Within rev-vdW-DF2, the reaction Ir(hfac)(CO)2* → Ir(hfac)(CO)* + CO* on Ir(211) precovered with 7.7 NH per nm² (1.82 nm² cell, hfac: hexafluoroacetylacetonate) is found to have a r(Ir···C) of the scissile bond in the transition structure of 2.31 Å, an absolute value of the transition-state imaginary frequency, frozen slab of 28 cm⁻¹, a q_Bader(ads) at the TS of -0.54 e and a ZPE correction to the forward barrier of -0.03 eV.